Ca3Ni6SiB2 (space group R-3m) / r2SCAN / mean Bader basin volume (Ca) 12.3 Å³ / mean Bader basin volume (Ni) 14.5 Å³ / mean Bader basin volume (Si) 19.9 Å³ / mean Bader basin volume (B) 8.3 Å³
CoCu<sub>4</sub>Ge<sub>2</sub>S<sub>7</sub> (space group C2, No. 5) / r2SCAN / mean Bader basin volume (Cu) 13.5 Å³ / mean Bader basin volume (Co) 12.8 Å³ / mean Bader basin volume (Ge) 13.5 Å³ / mean Bader basin volume (S) 22.9 Å³
HgCsCl<sub>2</sub> (space group I4/mmm, No. 139) / r²SCAN+rVV10 / mean Bader basin volume (Cs) 35.3 Å³ / mean Bader basin volume (Hg) 25.6 Å³ / mean Bader basin volume (Cl) 30.9 Å³
Rb<sub>4</sub>At<sub>3</sub>Br (space group Cmmm, No. 65) / r²SCAN+rVV10 / mean Bader basin volume (Rb) 31.1 Å³ / mean Bader basin volume (At) 69.5 Å³ / mean Bader basin volume (Br) 53.1 Å³
MgAsS<sub>3</sub> (space group C2/m, No. 12) / r²SCAN+rVV10 / mean Bader basin volume (Mg) 5.8 Å³ / mean Bader basin volume (As) 14.7 Å³ / mean Bader basin volume (S) 29.5 Å³
Cs2ScU3O12 (space group R-3m) / r2SCAN / mean Bader basin volume (Cs) 40.8 Å³ / mean Bader basin volume (Sc) 8.4 Å³ / mean Bader basin volume (U) 14.2 Å³ / mean Bader basin volume (O) 16.7 Å³
Al<sub>4</sub>Ga<sub>2</sub>NiLa (space group P4/mmm, No. 123) / r2SCAN / mean Bader basin volume (La) 22.3 Å³ / mean Bader basin volume (Ni) 29.1 Å³ / mean Bader basin volume (Ga) 26.0 Å³ / mean Bader basin volume (Al) 10.0 Å³
RuNiCrMo (space group Pmmm, No. 47) / r2SCAN / mean Bader basin volume (Mo) 13.7 Å³ / mean Bader basin volume (Cr) 10.1 Å³ / mean Bader basin volume (Ni) 12.0 Å³ / mean Bader basin volume (Ru) 15.8 Å³
C2H7AgN6O (space group P2_1/c) / r²SCAN+rVV10 / mean Bader basin volume (Ag) 22.2 Å³ / mean Bader basin volume (C) 6.7 Å³ / mean Bader basin volume (O) 18.9 Å³ / mean Bader basin volume (N) 11.3 Å³ / mean Bader basin volume (H) 4.0 Å³
Zn<sub>10</sub>Ag<sub>2</sub>La (space group Fmmm, No. 69) / r2SCAN / mean Bader basin volume (La) 22.4 Å³ / mean Bader basin volume (Ag) 18.1 Å³ / mean Bader basin volume (Zn) 15.6 Å³
GaRhV (space group P-62m, No. 189) / r2SCAN / mean Bader basin volume (V) 10.4 Å³ / mean Bader basin volume (Rh) 17.8 Å³ / mean Bader basin volume (Ga) 13.5 Å³
C<sub>15</sub>H<sub>9</sub>F<sub>5</sub>N<sub>2</sub>O<sub>2</sub>SSe (space group P-1, No. 2) / r²SCAN+rVV10 / mean Bader basin volume (C) 10.3 Å³ / mean Bader basin volume (H) 5.7 Å³ / mean Bader basin volume (O) 16.8 Å³ / mean Bader basin volume (N) 11.1 Å³ / mean Bader basin volume (Se) 30.4 Å³ / mean Bader basin volume (S) 4.1 Å³
Mn<sub>5</sub>Sr<sub>6</sub>O<sub>15</sub> (space group R32, No. 155) / r²SCAN+U / mean Bader basin volume (Sr) 16.3 Å³ / mean Bader basin volume (Mn) 7.5 Å³ / mean Bader basin volume (O) 13.3 Å³
Ca<sub>10</sub>O<sub>25</sub>P<sub>6</sub> (space group P-6, No. 174) / r2SCAN / mean Bader basin volume (Ca) 12.2 Å³ / mean Bader basin volume (P) 2.8 Å³ / mean Bader basin volume (O) 15.5 Å³
Ga<sub>3</sub>Ir<sub>4</sub>ZrY<sub>2</sub> (space group P-4m2, No. 115) / r2SCAN / mean Bader basin volume (Y) 15.5 Å³ / mean Bader basin volume (Zr) 14.2 Å³ / mean Bader basin volume (Ir) 25.1 Å³ / mean Bader basin volume (Ga) 14.2 Å³
Ga<sub>3</sub>Pd<sub>6</sub>Mn (space group P2<sub>1</sub>/m, No. 11) / r2SCAN / mean Bader basin volume (Mn) 11.9 Å³ / mean Bader basin volume (Pd) 16.6 Å³ / mean Bader basin volume (Ga) 11.8 Å³